Task: estimate the r²SCAN result for the (010) surface of MoZn4In7Sn4Sb15Br (space group P1).
Answer: surface energy per unit area 0.4 J m-2

Task: estimate the r2SCAN+rVV10 result for Ag2PbMgS4 (space group I-4).
Answer: shear elastic modulus 12 GPa and modulus of elasticity 34 GPa

Q: What does r²SCAN give for Zr₂CS (space group R-3m)?
A: The ΔH_f is -1.5 eV per atom.

Task: estimate the r2SCAN+U result for CuScTi₁₁O₂₄ (space group P-1).
Answer: ΔH_f -3.2 eV per atom

Q: What does r²SCAN give for Ni₃Al₂Si₂ (space group R-3m)?
A: The density ρ is 5.51 g/cc, the cohesive energy of the solid is 4.85 eV per atom and the density of states at the Fermi energy is 0.304 per eV per atom.

Q: What does r²SCAN give for In₂Mo₅O₁₀ (space group P-1)?
A: The magnetic moment is 0.0 Bohr magnetons per atom.

Q: What does r2SCAN+rVV10 give for CsLi2Ba4As3 (space group P-3m1) (remark: the magnetic order is undecided)?
A: The magnetic moment is 0.1 Bohr magnetons per atom.

Task: estimate the r²SCAN result for TiCl₃F (space group I4₁/a).
Answer: mean atomic volume 25 Å³ per atom